Simulation summary

## YBa2Ag3O6 (space group P4/mmm), at 12 GPa
DFT-r2SCAN results
change in volume: -10.04 %

## C₃H₁₂GaN (space group R3m, #160), 8 GPa
HSE06+D3 results
change in volume: -27.35 %

## GaAl3B2N6 (space group P3m1), at 5 GPa
DFT-r2SCAN results
change in volume: -2.011 %

## Ni₃Sb (nickel antimonide) (space group P6₃/mmc, #194), 5 GPa
DFT-r2SCAN results
change in volume: -2.501 %

## HfTa₂S₂Se₄ (space group P3m1, #156), 3 GPa
r²SCAN+D3(BJ) results
change in volume: -6.152 %

## Y-Sc-Ni compound Y₂ScNi₉ (space group R3̄m, #166), 3 GPa
DFT-PBEsol results
change in volume: -1.868 %

## Ge₂Si₅C (space group P3m1, #156), 3 GPa
DFT-r2SCAN results
change in volume: -2.855 %

## Fe-Co-Pd compound FeCoPd₆ (space group P4/mmm, #123), 5 GPa
DFT-PBEsol results
change in volume: -2.317 %

## Li₂MoTe₄ (lithium molybdenum telluride) (space group I4̄2m, #121), 1 GPa
r²SCAN+rVV10 results
change in volume: -5.809 %

## Sc₆WO₁₂ (scandium tungsten oxide) (space group R3̄, #148), 4.5 GPa
DFT-r2SCAN results
change in volume: -2.348 %

## Co-Ni-Al compound Co₂NiAl₅ (space group R3̄m, #166), 3 GPa
DFT-PBEsol results
change in volume: -2.442 %

## Ba₂OsP₂ (barium osmium phosphide) (space group I4/mmm, #139), 3 GPa
DFT-r2SCAN results
change in volume: -6.809 %